Compound & Functional & Remark & Electronic energy of reaction [eV] & Reaction free energy at 200 °C with each gas at 1 bar [eV] & Reaction free energy at 300 °C with each gas at 1 bar [eV] & Reaction free energy at 400 °C with each gas at 1 bar [eV] \\
\hline
deposition of W(s) from WCl$_{5}$(g) and 5/2 HCOOH(g), releasing 5/2 CO$_{2}$(g) and 5 HCl(g) & optB88-vdW//rev-vdW-DF2 & this method missed its lab check, putting depositions too far uphill & 0.99 & -1.80 & -2.28 & -2.77 \\